crystal  symmetry  system  functional  result
NaK₂Br₃  No. 139  constrained to the NaK₂Cl₃ lattice  r²SCAN  mean distance to the nearest neighbour 2.962 Å; mean distance from the Br site to its 6 nearest neighbours 3.055 Å
ordered Si₀.₅Ge₀.₂₅Sn₀.₂₅  No. 156  (101̄0) biaxial strain, ε∥ = -3%, ε⊥ = 0  r²SCAN  mean distance to the nearest neighbour 2.401 Å; shortest distance from Sn to its first shell of neighbours 2.518 Å; longest distance from Sn to its first shell of neighbours 2.538 Å
ZrFeRhGa  F-43m  +1.5% biaxial strain in the (001) plane, other dimensions held  r²SCAN  mean distance to the nearest neighbour 2.691 Å; shortest distance from Zr to its first shell of neighbours 2.691 Å; longest distance from Zr to its first shell of neighbours 2.691 Å
ordered Ba₀.₅Ca₀.₅InAs₀.₅P₀.₅  No. 12  constrained to the BaCaAg₂AsP lattice  r²SCAN  mean distance to the nearest neighbour 2.806 Å; mean distance from the In site to its 3 nearest neighbours 2.753 Å
ZrTi₂N  No. 65  constrained to the ZrTi₂O lattice  r²SCAN  mean distance to the nearest neighbour 2.109 Å; mean distance from the N site to its 6 nearest neighbours 2.134 Å
VSe2  Pbca  on the lattice of HfSe2  r²SCAN  mean distance to the nearest neighbour 2.480 Å; mean distance from the V site to its 7 nearest neighbours 2.687 Å
YLi5F8  I-4m2  on the lattice of LaLi5F8  HSE06  mean distance to the nearest neighbour 1.989 Å; mean distance from the Y site to its 8 nearest neighbours 2.329 Å
ordered HgS₀.₂₅Se₀.₅Te₀.₂₅  No. 65  constrained to the Eu₄SSe₂Te lattice  PBEsol  mean distance to the nearest neighbour 2.960 Å; mean distance from the Hg site to its 6 nearest neighbours 3.009 Å